Simulation summary

1. Σ17(410) grain boundary in Cu, second form, with its tight atom taken out: PET-MAD (a learned potential) GB segregation energy E<sub>seg</sub> per defect -1.61 eV, grain boundary energy (GBE) 0.958 J m⁻², grain-boundary free volume 0.256 Å
2. Σ = 7 (123) CSL boundary in molybdenum (second structure) with interstitial oxygen in cavity 3: r2SCAN (relaxing) GB segregation energy E<sub>seg</sub> per defect -3.11 eV, grain-boundary free volume 0.406 Å, specific resistance γ<sub>R</sub> 0.9528 fΩ m²
3. a Σ3(112) grain boundary in Mo with O in hole 1 and S in hole 2 and O in hole 3, in a 3-fold cell: PET-MAD (a learned potential) GB segregation energy E<sub>seg</sub> per defect -1.35 eV, grain boundary energy (GBE) -1.19 J m⁻², grain-boundary free volume 0.874 Å
4. S-doped Cu Σ5(310) grain boundary (substitution at the loose site): PET-MAD (a learned potential) GB segregation energy E<sub>seg</sub> per defect -0.527 eV, grain boundary energy (GBE) 0.527 J m⁻², grain-boundary free volume 1.17 Å